DFT results

PBEsol on rescaled r²SCAN geometries run on additional O atom in a-Ru₅₀Ta₅₀, in one cell, at the most stable site, with nearby atoms Ta 2.07, Ta 2.11, Ta 2.12, Ta 2.27, Ta 2.29 Å away, without zero-point energy (remark: not checked against measurements; a learned potential made the glass) finished: solution energy per atom at the energetically most favourable site, relative to spin-triplet O₂(g) = -3.31 eV
PBEsol on rescaled r²SCAN geometries run on additional C atom in a-Ru₅₀Ta₅₀, mean over sampled cells, zero-point vibrations neglected (remark: not checked against measurements; a learned potential made the glass) finished: solution energy at the most stable site (per atom, from diamond) = -0.93 eV